Simulation summary

Ga4SnS4 [I-4] was studied in HSE06, where its calculated band gap equals 2.34 eV.
orthorhombic Ca2CuSi3 [#44] was studied in r2SCAN, where its calculated band gap equals 0.00 eV.
tetragonal SrRhPb3 [#107] was studied in r2SCAN, where its calculated band gap equals 0.00 eV.
orthorhombic RaBeO2 [#64] was studied in HSE06, where its calculated band gap equals 5.30 eV.
tetragonal Cu3GaTe2I2 [#115] was studied in HSE06, where its calculated band gap equals 1.22 eV.
BiOF [Pnma] was studied in HSE06, where its calculated band gap equals 4.57 eV. In the lab, BiOF (P4/nmm) shows a band gap of 3.4 eV.
Within r2SCAN, tetragonal Sr7Ti9P4O16 [#123] is found to have a calculated band gap of 0.00 eV.
Within r2SCAN, orthorhombic polonium(IV) oxide (PoO2) [#60] is found to have a calculated band gap of 2.72 eV.